HSE06 with spin-orbit coupling gives cubic BiNa$_2$Rb [Fm$\bar{3}$m, cubic] an E$_{inv}$ (HSE06, negative for inverted bands) of -0.10 eV, a spin-orbit splitting of the valence top by HSE06 of 1.97 eV and a height of the fourfold level over the branch point by HSE06 of -0.25 eV.